Calculated properties

The (010) face of HNiOCl in R3m (4.9 Å film) was studied in HSE06, where its electron affinity equals 3.87 eV. Within r²SCAN+rVV10, ordered Mg0.25Cd0.5Zn0.25Se in P-42m is found to have a calculated widest gap near the Fermi level of 1.618 eV and a calculated gap between filled and empty levels of 1.618 eV. Within r2SCAN, a neutral Zr vacancy in HfZrAg in P4/nmm (24-atom cell) is found to have a density of states within about 0.4 eV of the Fermi level of 0.914 states/eV per atom. Within sX-LDA, the (100) face of FrAuSe in Cmcm (14.6 Å film) is found to have an ionization energy of 4.70 eV.